Simulation summary

ZnTe(111)A/Bi2Te2Se(0001) interface, lattice match 2 by r2SCAN+rVV10 with HSE06 band edges -> valence offset (film less substrate) 0.855 eV, conduction offset (film less substrate) 2.59 eV
Pm-3m SrTiO3(100) on I-4 Cu2ZnSnS4(001), fit 2 by r2SCAN+rVV10 with HSE06 band edges -> valence offset (film less substrate) -1.91 eV, conduction offset (film less substrate) 0.0997 eV
cubic C(110)/Sc4C3(110) interface by r2SCAN+rVV10 with HSE06 band edges -> valence offset (film less substrate) -1.46 eV, conduction offset (film less substrate) 2.87 eV
R-3c IrF3(01-12) on I-42d CuInSe2(101) by r2SCAN+rVV10 with HSE06 band edges -> valence offset (film less substrate) -0.285 eV, conduction offset (film less substrate) 2.20 eV
SrS(100)/Ag3AsS3(11-20) interface by r2SCAN+rVV10 with HSE06 band edges -> valence offset (film less substrate) -1.33 eV, conduction offset (film less substrate) 0.313 eV
Cu3TaSe4(110)/MoSe2(0001) interface by r2SCAN+rVV10 with HSE06 band edges -> valence offset (film less substrate) 0.489 eV, conduction offset (film less substrate) 1.48 eV
MgF2(110)/RuSb2(010) interface by r2SCAN+rVV10 with HSE06 band edges -> valence offset (film less substrate) -6.35 eV, conduction offset (film less substrate) 2.76 eV
hexagonal BN(0001)/KLaO2(0001) interface by r2SCAN+rVV10 with HSE06 band edges -> valence offset (film less substrate) -3.72 eV, conduction offset (film less substrate) -3.33 eV
Ba2MgWO6(100)/tetragonal BaTiO3(100) interface by r2SCAN+rVV10 with HSE06 band edges -> valence offset (film less substrate) -0.451 eV, conduction offset (film less substrate) 0.554 eV
AlInAs2(100) [zincblende (110)]/InGa3N4(010) [wurtzite (11-20)] interface by r2SCAN+rVV10 with HSE06 band edges -> valence offset (film less substrate) 1.04 eV, conduction offset (film less substrate) 0.253 eV
P21/m HfSe3(001) on P-4m2 InGaP2(001) [zincblende (100)] by r2SCAN+rVV10 with HSE06 band edges -> valence offset (film less substrate) -0.737 eV, conduction offset (film less substrate) -1.69 eV
NaNO3(10-11)/Sr3BiN(110) interface by r2SCAN+rVV10 with HSE06 band edges -> valence offset (film less substrate) -4.68 eV, conduction offset (film less substrate) -0.279 eV
Ar(100)/MgTe2O5(001) interface, lattice match 2 by r2SCAN+rVV10 with HSE06 band edges -> valence offset (film less substrate) -5.84 eV, conduction offset (film less substrate) 1.30 eV
I-42m Zr3GeO8(001) on P-31m CaSb2O6(10-12) by r2SCAN+rVV10 with HSE06 band edges -> valence offset (film less substrate) -0.387 eV, conduction offset (film less substrate) 0.525 eV
GaF3(10-14)/trigonal SiO2(10-11) interface, lattice match 3 by r2SCAN+rVV10 with HSE06 band edges -> valence offset (film less substrate) -2.45 eV, conduction offset (film less substrate) -2.55 eV
Te3SeO8(001)/ErAuSn(110) interface by r2SCAN+rVV10 with HSE06 band edges (remark: 4f levels left out) -> valence offset (film less substrate) -2.27 eV, conduction offset (film less substrate) 1.62 eV
BaSe3(001)/Y3TaO7(010) interface by r2SCAN+rVV10 with HSE06 band edges -> valence offset (film less substrate) 0.568 eV, conduction offset (film less substrate) -2.64 eV
SrTiN2(001)/Li3NbO4(100) interface by r2SCAN+rVV10 with HSE06 band edges -> valence offset (film less substrate) 2.79 eV, conduction offset (film less substrate) -0.773 eV
Fm-3m LiCl(100) on P-1 In4Sn3O12(001) by r2SCAN+rVV10 with HSE06 band edges -> valence offset (film less substrate) -0.348 eV, conduction offset (film less substrate) 4.77 eV
PbZrO3(100)/LiC(101) interface by r2SCAN+rVV10 with HSE06 band edges -> valence offset (film less substrate) 1.51 eV, conduction offset (film less substrate) 0.396 eV
Cu2MgSiS4(010)/hexagonal ZnS(10-10) [4H polytype] interface by r2SCAN+rVV10 with HSE06 band edges -> valence offset (film less substrate) 0.501 eV, conduction offset (film less substrate) 0.166 eV
KZnF3(100)/Si(100) interface by r2SCAN+rVV10 with HSE06 band edges -> valence offset (film less substrate) -4.25 eV, conduction offset (film less substrate) 1.01 eV
I41/amd BaCu2O2(001) on Fm-3m CaF2(110), fit 2 by r2SCAN+rVV10 with HSE06 band edges -> valence offset (film less substrate) 4.97 eV, conduction offset (film less substrate) -1.94 eV
CuGaS2(110)/t-ZrO2(001) interface, lattice match 2 by r2SCAN+rVV10 with HSE06 band edges -> valence offset (film less substrate) 3.15 eV, conduction offset (film less substrate) -0.362 eV